First-principles data

Formula; Space group; System; Functional; Remark; Result; experimental value
LiYPCl; R3m; +2.25% biaxial strain in the (0001) plane; PBE+D3(BJ); -; "cell parameter a 4.034 Å; c lattice constant 18.61 Å; calculated density 3.083 g/cm^3; average nearest-neighbour interatomic distance 2.673 Å; shortest Li nearest-neighbour distance 2.554 Å; d_max from Li to its first coordination shell 2.554 Å"; -
B2 CoAl; Pm-3m; -; MACE-MPA-0 (machine-learned potential); -; E_f -0.6 eV atom⁻¹; formation enthalpy -26.4 kcal/mol (CsCl type)
BaSrTiSnO6; Pmmm; -; rigid-ion Morse (force field); -; mean atomic volume 13 Å^3/atom; -
GeSi2P4; P21/m; -; PET-OMat-S (machine-learned potential); -; lowest zone-center optical phonon frequency (negative if imaginary) -115.7 cm^-1; -
PbZnTe2; R-3m; -; DFT (PBE); -; "mean density of states in a window of roughly ±0.2 eV centred on EF 0.196 states/eV per atom; Fermi velocity averaged over the Fermi surface 6.034 10⁵ m/s"; -
Au3AsS3; R3m; -; DFT (r2SCAN); -; mean atomic volume 22 Å^3/atom; -
AuGaTe2; R-3m; -; DFT (PBE); -; calculated band gap 0.0 eV; -
MgZnO2; P3m1; +1.5% (0001) biaxial strain; MACE-MPA-0 (machine-learned potential); -; lowest zone-center optical phonon frequency (negative if imaginary) 130.5 cm^-1; -
MoWB2; I41md; -; DFT (PBE); -; mean atomic volume 10 Å^3/atom; -
VReS2Te2; P-6m2; -; vdW-DF-C09; -; magnetic moment per atom 0.1 Bohr magnetons per atom; -
MgO; Fm-3m; +2.4% biaxial strain in the (001) plane, other dimensions held; GLLB-SC; -; electron effective mass m* 0.40 m_0; -
Eu3GaO; Pm-3m; -; DFT (PBE); -; "ν_VRH 0.273; longitudinal wave velocity of the polycrystalline aggregate 3.405 km/s; polycrystalline shear wave velocity 1.903 km/s; Debye temperature from elastic wave velocities 217.8 K"; -
L12 LaTl3; Pm-3m; -; WC; -; E_f -0.4 eV atom⁻¹; formation enthalpy -181 kJ/mol, or -0.468 eV/atom (AuCu3 type, 298 K, calorimetry)
HfWSiGeO8; Imm2; -; DFT (PBE); doubtful; mean density of states in a window of roughly ±0.4 eV centred on EF 0.227 states/eV per atom; -
rock-salt AlP; Fm-3m; -; revPBE+D3(BJ); -; mean atomic volume 15 Å^3/atom; -
La2Pt2O7; Fd-3m; -; DFT (PBE); -; mean atomic volume 14 Å^3/atom; -
Bi2FeNiO6; R3; +2.25% uniaxial strain along [0001], other dimensions held; DFT (PBEsol); -; calculated band gap 0.0 eV; -
SrAl2HfO6; Imm2; -; SevenNet-0 (machine-learned potential); -; mean atomic volume 11 Å^3/atom; -
rhombohedral CsGeCl3; R3m; +1.5% uniaxial strain along [1-100]; rSCAN; -; mean atomic volume 32 Å^3/atom; -
Ruddlesden–Popper Sr3Co2O5Cl2; -; +1.5% strain along [110], no Poisson relaxation; PBE+D3(BJ); -; "mean density of states in a window of roughly ±0.4 eV centred on EF 0.586 states/eV per atom; spin polarization P close to the Fermi level -67.05 %; strain-induced change in total energy 1.843 meV atom⁻¹; axial stress under uniaxial loading (tensile positive) 2.309 GPa"; -
Hf2TiSnS8; -; freestanding sheet; DFT (PBE); -; valence band maximum below the vacuum level 6.3 eV; -
GaAl2As2Sb; P3m1; -; DFT (PBEsol); -; mean atomic volume 25 Å^3/atom; -
MnTe2; Pa-3; -; PET-OMat-S (machine-learned potential); -; bulk modulus 63 GPa; bulk modulus 32.4 GPa (pyrite)
Cd3Zn3S5Te; P3m1; -; DFT (PBEsol); -; E_f -0.6 eV atom⁻¹; -
hexagonal Gd2O3; P-3m1; uniaxial [11-20] strain of -2%; rigid-ion Morse (force field); -; "strain-induced change in total energy -2.967 meV atom⁻¹; axial stress under uniaxial loading (tensile positive) 3.004 GPa"; -
omega-phase Ti; -; pressurized to 8 GPa; DFT (PBEsol); without LO-TO splitting; highest Γ-point phonon frequency 238 cm^-1; -
Ti3Mo3Co7; R3m; +1.5% (11-20) biaxial strain, out-of-plane dimension fixed; DFT-LDA; -; mean density of states in a window of roughly ±0.4 eV centred on EF 1.440 states/eV per atom; -
β-InSe; P63/mmc; -; hybrid DFT (HSE06); doubtful: it includes the strain energy of another functional's geometry; energy relative to the P-6m2 phase 1.23 meV atom⁻¹; -
monoclinic NaOH; -; +3% strain along [010], no Poisson relaxation; DFT (PBEsol); -; calculated band gap 2.9 eV; -
rock-salt MgS; -; -2% (001) biaxial strain; DFT (PBEsol); -; "calculated density 2.774 g/cm^3; average nearest-neighbour interatomic distance 2.538 Å; shortest S nearest-neighbour distance 2.538 Å; d_max from S to its first coordination shell 2.619 Å; out-of-plane strain normal to (001) 1.104 %"; unstrained MgS (Fm-3m): density 2.68 g/cm³ (pycnometry)
zinc-blende ZnSe; F-43m; -; PET-OMat-S+D3(BJ) (machine-learned potential); -; E_f -0.7 eV atom⁻¹; formation enthalpy -163 kJ/mol (298 K)
TiGe2O6; C222; on the lattice of TiSi2O6; PBE0; -; calculated band gap 6.9 eV; -